compound	space group	system	method	remark	result	experimental value
EuMg6In2	P4/mmm	-	PBEsol	-	lowest zone-center optical phonon frequency (negative if imaginary) 58.27 cm-1	-
Sn2Pb2S2TeSe	Pm	-	r2SCAN+rVV10	-	volume per atom 28.5 Å^3/atom	-
Ag2PbS2Te	Imm2	-	TASK	-	density of states within about 0.2 eV of the Fermi energy 0.063 states/eV per atom	-
Ag3AlGa2O6	C2/m	-	PBEsol	-	S-wave velocity of the polycrystalline material 2.781 km/s; Debye temperature ΘD from the average sound velocity 411.4 K	-
HgZn3SeTe3	R3m	-	HSE06	-	calculated bandgap energy 0.72 eV	-
beta-PbO2	P42/mnm	+1.5% uniaxial strain along [100], other dimensions held	SOGGA	-	lowest zone-center optical phonon frequency (negative if imaginary) 26.51 cm-1	-
AlRhF6	R-3	+3% uniaxial strain parallel to [1-100]	PBEsol	-	energy relative to the unstrained structure 1.984 meV per atom; tension-positive uniaxial stress 1.874 GPa	-
Cs2MgI2Cl2	I4/mmm	-2.25% uniaxial strain along [100]	PET-MAD-S 1.6 (machine-learned potential)	-	energy relative to the unstrained structure 1.375 meV per atom; tension-positive uniaxial stress -0.539 GPa	-
Ni2C	I4/mcm	pressurized to 8 GPa	HSE06	-	calculated bandgap energy 0.00 eV	-
LiSi2As3	Imm2	-	SevenNet-l3i5 (machine-learned potential)	-	E_form -0.22 eV/atom	-
MoNb	Fd-3m	constrained to the TaNb lattice	LDA	-	density of states within about 0.2 eV of the Fermi energy 0.720 states/eV per atom	-
zircon-type LuVO4	-	+2% [110] uniaxial strain, lateral dimensions fixed	HSE06	-	calculated Eg^dir 4.476 eV	unstrained LuVO4 (I41/amd): band gap = 3.8 eV (single crystal)
AlBNP	Pmm2	-	HSE06	-	density of states within about 0.2 eV of the Fermi energy 0.142 states/eV per atom	-
GeNb3C3Sn	Pmm2	+1% biaxial strain in the (001) plane	rVV10	-	lowest zone-center optical phonon frequency (negative if imaginary) 37.97 cm-1	-
CuZnAs	P6_3mc	ε_biax = +2.4% in the (11-20) plane, all other strains zero	HSE06	-	lowest zone-center optical phonon frequency (negative if imaginary) 41.24 cm-1	-
HfPd2Cu	I4/mmm	-	PBEsol	-	C13 149.3 GPa; C33 277.9 GPa; C44 89.06 GPa; ν (Hill average) 0.328; polycrystalline P-wave velocity 4.751 km/s; S-wave velocity of the polycrystalline material 2.403 km/s	-
Zr3Bi	P63/mmc	-	PBEsol	-	E_form -0.26 eV/atom	-
La2PdCu	P4/mmm	-	r²SCAN	-	density of states within about 0.2 eV of the Fermi energy 0.857 states/eV per atom; mean Fermi speed 4.401 10⁵ m/s; direction-averaged Drude plasma frequency 4.817 eV; bare in-plane plasma frequency ωp,ab 4.908 eV; bare c-axis plasma frequency ωp,c 4.630 eV; direction-averaged ρλ 11.42 10⁻¹⁶ Ω m²	-
Ba2LaNbO6	I4/m	-0.8% uniaxial strain parallel to [100]	HSE06	-	lowest zone-center optical phonon frequency (negative if imaginary) -54.68 cm-1	-
Sn3Ge2C	I-4m2	-	rev-vdW-DF2	without LO-TO splitting	top zone-centre optical mode 424 cm-1	-
NbTiSi	Fmmm	-	r²SCAN	-	volume per atom 15.9 Å^3/atom	-
Ge5SSeTe3	Cm	-	r2SCAN+SOC	-	volume per atom 26.0 Å^3/atom	-
Pd2AuCu3	P4/mmm	-	r²SCAN	-	E_form -0.13 eV/atom	-
Fe6GaGe	P4/mmm	-	PBEsol	without LO-TO splitting	top zone-centre optical mode 296 cm-1	-